DFT results

We ran vdW-DF-cx on rhombohedral TeTl [R3m, No. 160] and found that its total magnetic moment per atom is 0.00 μB/atom.
We ran r2SCAN+U on monoclinic Cr3F7 [P2/c, No. 13] and found that its total magnetic moment per atom is 0.00 μB/atom.
When monoclinic LuSe2 [P21/c, No. 14] is calculated with r2SCAN+rVV10, the total magnetic moment per atom is 0.00 μB/atom.
We ran r2SCAN+rVV10 on rhombohedral GeScSe3 [R-3, No. 148] and found that its total magnetic moment per atom is 0.00 μB/atom.
We ran hybrid DFT (HSE06) on LiBeN [P213] and found that its calculated Eg^dir is 4.57 eV.
When tetragonal Co2Fe2N [P4/mmm, No. 123] is calculated with DFT (r2SCAN), the total magnetic moment per atom is 1.77 μB/atom.
We ran DFT (r2SCAN) on orthorhombic BeNTa3 [Cmcm, No. 63] and found that its total magnetic moment per atom is 0.00 μB/atom.
When KMnF4 [R-3] is calculated with DFT (PBE), the total magnetic moment per atom is 0.67 μB/atom.
We ran DFT (r2SCAN) on monoclinic CsHO4S [P21, No. 4] and found that its theoretical density is 3.32 g/cm³, its signed distance to the hull of all other phases (positive above) is -19 meV per atom and its cohesive energy of the solid is 4.15 eV per atom. When CsHO4S (P21/c) is measured, the density is 3.352 g/cm³ (289 K).
When rhombohedral Ba3Er4O9 [R3, No. 146] is calculated with hybrid DFT (HSE06) (remark: 4f levels left out), the calculated Eg^dir is 5.17 eV.
When rhombohedral AlB2CoO6 [R-3, No. 148] is calculated with DFT (PBE), the compression modulus is 205 GPa.
When MgMn3Te4 [Fdd2] is calculated with r2SCAN+rVV10, the largest altermagnetic band splitting is 0.58 eV and the average altermagnetic spin splitting is 0.136 eV.
We ran DFT (r2SCAN) on cubic Co3CuO12Ru4 [Im-3, No. 204] and found that its average volume per atom is 10.1 Å3/atom.
We ran DFT (r2SCAN) on rhombohedral In3S4Se2Tl3 [R-3m, No. 166] and found that its total magnetic moment per atom is 0.00 μB/atom.
When rhombohedral CrF3 [R-3c, No. 167] is calculated with DFT (PBE), the maximum local magnetic moment is 2.33 μ_B, the magnetization is 0.00 T and the energy of the lowest non-ferromagnetic order relative to the ferromagnetic state is -16 meV per magnetic atom. Measurements on CrF3 (R-3c) find an ordered moment of 3 μB (for Cr, 4.2 K).
We ran DFT (r2SCAN) on monoclinic BC2LuMg [C2/m, No. 12] and found that its total magnetic moment per atom is 0.00 μB/atom.
When orthorhombic Ca3Si2Zn4 [Imm2, No. 44] is calculated with DFT (r2SCAN), the calculated energy gap is 0.00 eV.
We ran DFT (r2SCAN) on tetragonal AsNbZr [P4/nmm, No. 129] and found that its theoretical density is 7.80 g/cm³, its signed distance to the hull of all other phases (positive above) is 66 meV per atom, its cohesive energy of the solid is 5.92 eV per atom and its DOS(EF) is 0.55 per eV per atom.
When ThIF3 [P-6m2] is calculated with hybrid DFT (HSE06), the calculated energy gap is 3.22 eV.
We ran DFT (PBE) on hexagonal LaRh3Si2 [P6/mmm, No. 191] and found that its theoretical density is 8.27 g/cm³, its signed distance to the hull of all other phases (positive above) is 37 meV per atom, its cohesive energy of the solid is 6.11 eV per atom and its DOS(EF) is 0.25 per eV per atom.
We ran r2SCAN+U on Na2Co5O10 [C2/m] and found that its formation energy from the elements is -1.26 eV per atom.
We ran DFT (r2SCAN) on monoclinic BRbS3 [P21/c, No. 14] and found that its formation energy from the elements is -0.84 eV per atom.
When monoclinic Br5Cu3Mg [Cm, No. 8] is calculated with r2SCAN+rVV10, the theoretical density is 4.58 g/cm³ and the cohesive energy of the solid is 3.10 eV per atom.
When tetragonal BiNaS2 [I41/amd, No. 141] is calculated with r2SCAN+rVV10, the theoretical density is 5.36 g/cm³, the signed distance to the hull of all other phases (positive above) is 22 meV per atom and the cohesive energy of the solid is 3.32 eV per atom.